At the rev-vdW-DF2 level, 6-atom tantalum cluster on an unsupported MoS2 monolayer with one out of 16 upper-layer S atoms missing (no chemical reaction with the support) (remark: the same calculation in r2SCAN+rVV10 missed its lab check; rests on an intact structure that is metastable against reacting with the surface; the flat form isn't level) shows an energy of the heaped or upright form less the flat-lying form of -1.87 eV.
At the r2SCAN+rVV10 level, a 4-atom W cluster on a θ-TaN(0001) slab whose next N plane is replaced entirely by NH (no chemical reaction with the support) (remark: this method missed its lab check; rests on an intact structure that is metastable against reacting with the surface; the program warned about an electronic state; the slab's magnetism may be an artefact; an idealized termination; the flat form isn't level) shows an energy of the heaped or upright form less the flat-lying form of -3.34 eV.
According to RPBE, a 4-atom Sb cluster on bare TiN(100) (unreacted with the surface) (remark: the same calculation in r2SCAN+rVV10 missed its lab check) has an energy of the heaped or upright form less the flat-lying form of 0.55 eV.
According to r2SCAN+rVV10, Ni_5 adsorbed on pristine β-Si3N4(0001) (no chemical reaction with the support) (remark: this method missed its lab check; the surface is metastable, as it has a lower form) has an energy of the heaped or upright form less the flat-lying form of 0.70 eV.
According to HSE06+D3(BJ)//r2SCAN+rVV10, a cluster of 4 iridium atoms on the otherwise adsorbate-free (110) face of rutile TiO2 (no chemical reaction with the support) (remark: the same calculation in r2SCAN+rVV10 missed its lab check; depends on the slab's thickness) has an energy of the heaped or upright form less the flat-lying form of -0.04 eV.
At the rev-vdW-DF2 level, an adsorbed rhenium cluster of 2 atoms on clean α-Al2O3(0001) (no chemical reaction with the support) (remark: the same calculation in r2SCAN+rVV10 missed its lab check; the flat form isn't level) shows an energy of the heaped or upright form less the flat-lying form of 0.74 eV.
At the rev-vdW-DF2 level, Ti_2 cluster on α-cristobalite SiO2(101) with 4.9 single silanols per nm² (no chemical reaction with the support) (remark: the same calculation in r2SCAN+rVV10 missed its lab check; may include a change of the surface itself; an atom lies within the surface; rests on an intact structure that is metastable against reacting with the surface; the flat form isn't level) shows an energy of the heaped or upright form less the flat-lying form of 1.36 eV.
At the PBEsol level, Zn2 cluster adsorbed on monolayer WSe2 (no chemical reaction with the support) (remark: the same calculation in r2SCAN+rVV10 missed its lab check) shows an energy of the heaped or upright form less the flat-lying form of 0.22 eV.
According to r2SCAN+rVV10, a 3-atom Al cluster on graphene (unreacted with the surface) (remark: this method missed its lab check) has an energy of the heaped or upright form less the flat-lying form of -0.31 eV.
According to HSE06+D3(BJ)//r2SCAN+rVV10, a supported Cu_2 cluster on (2×1) Si(100) with a non-alternating OH/H termination (one of each per dimer, OH on one side of the row only) (no chemical reaction with the support) (remark: the same calculation in r2SCAN+rVV10 missed its lab check; an atom lies within the surface) has an energy of the heaped or upright form less the flat-lying form of 0.27 eV.
At the r2SCAN+rVV10 level, Cu_5 cluster on the clean RuO2(110) surface (no chemical reaction with the support) (remark: this method missed its lab check; the slab's magnetism may be an artefact; the flat form may be barely stable, or a saddle) shows an energy of the heaped or upright form less the flat-lying form of -0.74 eV.
At the RPBE level, 4-atom tantalum cluster on the (111) surface of iridium (no chemical reaction with the support) (remark: the same calculation in r2SCAN+rVV10 missed its lab check; rests on an intact structure that is metastable against reacting with the surface) shows an energy of the heaped or upright form less the flat-lying form of 1.06 eV.
According to RPBE, Ir_4 cluster on the clean ZrN(100) surface (no chemical reaction with the support) (remark: the same calculation in r2SCAN+rVV10 missed its lab check; the program warned about an electronic state) has an energy of the heaped or upright form less the flat-lying form of -1.17 eV.
At the rev-vdW-DF2 level, Co_2/1T-PtSe2 (monolayer) (no chemical reaction with the support) (remark: the same calculation in r2SCAN+rVV10 missed its lab check; rests on an intact structure that is metastable against reacting with the surface) shows an energy of the heaped or upright form less the flat-lying form of 0.45 eV.
According to r2SCAN+rVV10, a 3-atom Al cluster on monolayer h-BN (unreacted with the surface) (remark: this method missed its lab check) has an energy of the heaped or upright form less the flat-lying form of -0.05 eV.
According to RPBE, Au_4 cluster on the clean TaC(100) surface (no chemical reaction with the support) (remark: the same calculation in r2SCAN+rVV10 missed its lab check; a larger cell may hold a lower, longer shape) has an energy of the heaped or upright form less the flat-lying form of 0.68 eV.
According to r2SCAN+rVV10, 6-atom tungsten cluster on the (100) surface of copper (no chemical reaction with the support) (remark: this method missed its lab check; rests on an intact structure that is metastable against reacting with the surface) has an energy of the heaped or upright form less the flat-lying form of 0.29 eV.
According to rev-vdW-DF2, a 3-atom Mo cluster on bare monoclinic HfO2(-111) (unreacted with the surface) (remark: the same calculation in r2SCAN+rVV10 missed its lab check; a much lower form may have been missed; the flat form isn't level) has an energy of the heaped or upright form less the flat-lying form of 1.26 eV.
According to r2SCAN+rVV10, Ir_4 cluster on the clean TiC(100) surface (no chemical reaction with the support) (remark: this method missed its lab check) has an energy of the heaped or upright form less the flat-lying form of 1.00 eV.
According to PBEsol, Ta_6 adsorbed on pristine β-Mo2N(001) (no chemical reaction with the support) (remark: the same calculation in r2SCAN+rVV10 missed its lab check; a larger cell may hold a lower, longer shape; rests on an intact structure that is metastable against reacting with the surface) has an energy of the heaped or upright form less the flat-lying form of 0.54 eV.
At the RPBE level, 4-atom rhodium cluster on the (110) surface of molybdenum (no chemical reaction with the support) (remark: the same calculation in r2SCAN+rVV10 missed its lab check) shows an energy of the heaped or upright form less the flat-lying form of 2.68 eV.
According to rev-vdW-DF2, Au_4 cluster on the clean GaN(10-10) surface (no chemical reaction with the support) (remark: the same calculation in r2SCAN+rVV10 missed its lab check; a larger cell may hold a lower, longer shape) has an energy of the heaped or upright form less the flat-lying form of -0.08 eV.
According to PBEsol, Ta_3/1T-HfS2 (monolayer) (no chemical reaction with the support) (remark: the same calculation in r2SCAN+rVV10 missed its lab check; a much lower form may have been missed; rests on an intact structure that is metastable against reacting with the surface) has an energy of the heaped or upright form less the flat-lying form of 0.31 eV.
At the PBEsol level, Pd_4 adsorbed on the (2×2) O(hcp)/Ru(0001) surface at 0.25 ML O coverage (no chemical reaction with the support) (remark: the same calculation in r2SCAN+rVV10 missed its lab check; a larger cell may hold a lower, longer shape; rests on an intact structure that is metastable against reacting with the surface) shows an energy of the heaped or upright form less the flat-lying form of 0.90 eV.